At the hybrid DFT (HSE06) level, trigonal AlGaBAs$_{3}$ (P3m1, no. 156) (-3% biaxial strain in the (0001) plane) shows a calculated minimum direct band gap of 1.299 eV.
According to DFT (LDA), tetragonal CuLuOS (P4/nmm, no. 129) (at 5 GPa) has a calculated minimum direct band gap of 1.355 eV.
At the Hartree-Fock+SOC level, trigonal Al$_{2}$In$_{4}$As$_{3}$Sb$_{3}$ (P3m1, no. 156) shows a calculated minimum direct band gap of 4.811 eV.
At the DFT-PBEsol level, rhombohedral Ba$_{4}$N$_{2}$HI (R-3m, no. 166) shows a calculated minimum direct band gap of 1.054 eV.